HSE06 hybrid DFT run on beta-Si3N4 (P63/m), Ir on Si's site, charge 0, spin 1/2, about Cs symmetry, nucleus: N with 2 Si at 1.73 Å and 1 Ir at 2.03 Å, 2.03 Å from the atom with the most spin finished: principal component of A(¹⁴N) with the smallest absolute value = -2.69 MHz, ¹⁴N principal hyperfine coupling constant (middle by magnitude) = -3.17 MHz, principal ¹⁴N hyperfine coupling constant of largest magnitude = 5.28 MHz, core-polarization correction to the ¹⁴N Fermi-contact hyperfine coupling = -2.30 MHz
G0W0 from r2SCAN + r2SCAN relaxation energies run on B-niobia, interstitial argon atom (Ar_i) (remark: a lower state may be missing; the carriers may be the host's own; the host's gap is unsure; the carriers probably lie mostly on the host's atoms; the guest may have taken a host atom's site; not converged with the cell's size; not checked against measurements) finished: trap level Et − Ev (4+/3+) = 0.66 eV, trap level Et − Ev (3+/2+) = 1.20 eV, trap level Et − Ev (2+/0) = 1.85 eV
HSE06 ΔSCF on r2SCAN+rVV10 geometries run on Ge(100)-(2×1) with one OH and one H coadsorbed on each dimer in a non-alternating arrangement along the row, Sn atom (in C6H18N3Sn; bonded to 3 N, and to O of the surface) of the adsorbed product of the step O-H* + Sn(NMe2)4 → O-Sn(NMe2)3* + HNMe2, θ = 0.78 nm⁻² (remark: its lab check passed, but had no case like this; its calibration, in a metal, may not carry over; the product may have lower forms; less sure, as electrons probably drifted into a level that the hole pulls down) finished: binding energy Eb of the tin 3d5/2 level with respect to the vacuum level of the surface without adsorbates (calibrated to one measured line) = 491.31 eV
r2SCAN-D4//ωB97X-D3(BJ) run on an intermediate of the gas-phase ligand exchange Mo(CH2CHCH2)Cp(CO)2 + AlI3 → MoCpI(CO)2 + Al(CH2CHCH2)I2, singlet, with both the old and the new bonds (remark: not checked against measurements) finished: ΔH(298 K) relative to separated reactants = -25.8 kJ/mol
DFT (PBEsol) run on monoclinic P21/c Hf0.5Zr0.5O2 with 6.25% cation-site Li doping and 4.69% of O sites vacant for charge compensation, σ = 0, single SQS configuration, Hf15Zr15Li2O61 (remark: not checked against measurements) finished: mean electronic dielectric constant = 4.92
ωB97M-V//ωB97X-D3(BJ) run on pre-reactive complex for gas-phase ligand exchange between GaF3 and SiH2I2 to form GaF2I and SiH2FI, spin multiplicity 1 (remark: not checked against measurements) finished: ΔH(298 K) relative to separated reactants = -60.8 kJ/mol
RPBE//r2SCAN+rVV10 run on otherwise clean InAs(110), reaction H2(g) + Cl* → H* + HCl(g) (exchange with a surface group; the molecule's H atom bonds to the surface group's Cl atom, and the rest of the molecule stays on the surface) at a surface In atom, a neighbouring As bears H, 1.57 nm² cell (remark: not checked against measurements) finished: pre-reaction adsorption energy, negative when bound = 0.03 eV, overall reaction energy, from separated reactants to separated products = 1.05 eV, reaction energy ΔE, separated reactants → adsorbed products (before desorption) = 0.99 eV, desorption energy of the gaseous product = 0.06 eV
rev-vdW-DF2//r2SCAN+rVV10 run on hydroxylated (101) surface of α-cristobalite SiO2, 4.9 OH nm⁻², all single silanols, reaction O-InEt2* + O3 → O-InEt(OOOEt)* (oxidant's insertion; following O-H* + InEt3 → O-InEt2* + C2H6; the grafted In is bonded to one O and one OH of the surface), 1.63 nm² surface cell (remark: not checked against measurements; its electronic state is in doubt; one determinant describes ozone poorly) finished: transition state energy with respect to the isolated reactants = -0.68 eV, reverse barrier height Eb,rev = 2.14 eV